{"formula": "a free-standing (100) film of 6 cation layers cut from monoclinic (P21/c) HfO2", "case": "2×1 cell, bare", "xc": "r²SCAN+rVV10", "remark": "not checked against measurements", "mean bond length of surface oxygen with 2 cation neighbours [Å]": 1.97, "average Bader charge of 2-fold coordinated surface O [e]": -1.22, "mean bond length of surface oxygen with 4 cation neighbours [Å]": 2.23, "average Bader charge of 4-fold coordinated surface O [e]": -1.38}